Computed values

When tetragonal Cr1 Rh4 (space group I4/mmm) is calculated with DFT-r2SCAN, the shortest Cr–Rh distance is 2.65 angstrom and the Rh–Rh nearest-neighbor distance is 2.66 angstrom.
When Sr2FeTaO6 (space group P21/c) is calculated with r2SCAN+U, the average Bader charge of Sr is 1.63 e, the average Bader charge of Fe is 1.96 e, the average Bader charge of Ta is 2.97 e and the average Bader charge of O is -1.37 e.
When trigonal N1 S2 Y3 (space group P3̄m1) is calculated with DFT-r2SCAN, the real relative permittivity (n² − k²) at 633 nm is -3.9 and the imaginary part of the dielectric function at 633 nm is 1.7.
We ran r2SCAN+U+rVV10 shifted to the HSE06 gap on FeNpI6 (space group P-31m) and found that its calculated onset–gap separation (E_onset − E_gap) is 0.14 eV, its direct optical absorption onset E_onset at 10 μm⁻¹ is 2.73 eV, its α_dir(589 nm) is 3.5 per μm and its ideal solar conversion efficiency of a 0.5 micron thick PV cell without phonon-assisted absorption is 21.8 %.
We ran DFT-r2SCAN on rhombohedral Fe8 Ga1 Zr3 (space group R3m) and found that its average Bader charge of Zr is 1.38 e, its average Bader charge of Fe is -0.49 e and its average Bader charge of Ga is -0.18 e.
We ran DFT-r2SCAN on Ca3Ir2B (space group C2/c) and found that its lightness (L*) is 72, its a* (CIELAB colour) is 1, its yellowness (b*) is 3 and its C* is 3.
When tetragonal La5 Te4 Zn1 (space group I4/m) is calculated with r2SCAN+rVV10, the absorption cross section per unit volume of a small sphere in water from 400 to 700 nm is 20 μm²/μm³ and the absorption cross section per unit volume of a small sphere in water from 700 to 1350 nm is 13 μm²/μm³.
When monoclinic tetrachlorogermane (space group P2₁/c) is calculated with DFT-HSE06, the calculated electronic band gap is 5.62 eV.